Simulation summary

Formula; Theory; Remark; Shortest bond from adsorbate Ti to surface Si [Å]; Shortest bond from adsorbate Ti to surface Ti [Å]; Shortest bond from adsorbate C to surface Ti [Å]; Shortest bond from adsorbate H to surface Ti [Å]; Shortest bond from adsorbate Cl to surface Ti [Å]; Ti-C bond length within the adsorbate [Å]
Ti(CH2)Cl3(ads) on Ti5Si3(0001) with Si/Ti termination; rev-vdW-DF2; the program warned about an electronic state; 2.45; 2.80; 2.20; 1.99; 2.45; 2.19